Computed values

r²SCAN run on (001) Ru4Zn2Si3 surface (space group I4/mmm) finished: electron work function = 4.0 eV
r²SCAN run on (01-15) YHf2N2 surface (space group R-3m) finished: electron work function = 3.2 eV
r²SCAN run on (10-13) NiCuGe surface (space group P6_3/mmc), no spin finished: electron work function = 4.7 eV
GGA-PBEsol run on Ti4V2Ga2Ge4C3 (space group C2/c), (001) surface finished: electron work function = 4.9 eV
GGA-PBEsol run on (211) Ba5Ga2 surface (space group Ibam) finished: electron work function = 2.1 eV
GGA-PBEsol run on (111) LiTaGa2 surface (space group P4/mmm) finished: electron work function = 4.2 eV
r²SCAN run on (11-20) Ni3Ga2GeSi3 surface (space group P3m1), no spin finished: electron work function = 4.7 eV
r²SCAN run on Ti3Au3C2 (space group R-3m), (0001) surface finished: electron work function = 3.6 eV
r²SCAN run on (001) Ba5Tl3O surface (space group P4/nmm) finished: electron work function = 2.5 eV
r²SCAN run on (0001) La3Si2 surface (space group R-3) finished: electron work function = 2.5 eV
r²SCAN+rVV10 run on (111) L12 Cu3Ag surface finished: electron work function = 4.8 eV
r²SCAN run on Sr3Ru2O7 (space group Ccce), (010) surface finished: electron work function = 1.9 eV
r²SCAN run on (001) CaYPt surface (space group Pnma) finished: electron work function = 2.9 eV
r²SCAN+rVV10 run on SiB6CP6 (space group R3m), (11-20) surface finished: electron work function = 5.4 eV
r²SCAN run on (01-12) Ba2Pt3Ag8Cd6 surface (space group R-3m) finished: electron work function = 3.7 eV
r²SCAN run on (110) IrPt3Si2 surface (space group P-4m2) finished: electron work function = 5.1 eV
r²SCAN run on (10-10) Ca2IrO4 surface (space group P-62m) finished: electron work function = 4.2 eV
r²SCAN run on (130) CaNi4B4 surface (space group P4_2/n), no spin finished: electron work function = 4.1 eV
r²SCAN run on (331) τ-Ni20Al3B6 surface, no spin finished: electron work function = 4.7 eV
r²SCAN run on PrPdSb (space group P63/mmc), (10-13) surface finished: electron work function = 3.0 eV
DFT-LDA run on (100) CeNiGe3 surface (space group I4mm) finished: electron work function = 4.2 eV
r²SCAN run on (0001) CsAcTh2Te4 surface (space group R-3m) finished: electron work function = 1.5 eV
r²SCAN run on (312) Co5Ge surface (space group Cmme) finished: electron work function = 4.7 eV
r²SCAN run on CaHf2ZrN4 (space group R-3m), (01-18) surface finished: electron work function = 1.9 eV